Calculated properties

niccolite (NiAs) by revTPSS -> DOS near E<sub>F</sub> (about ±0.2 eV) 0.576 states/eV per atom
monoclinic Ga<sub>3</sub>AlP<sub>2</sub>As<sub>2</sub> [Pm] by GGA-PBE -> volume per atom 22 Å^3/atom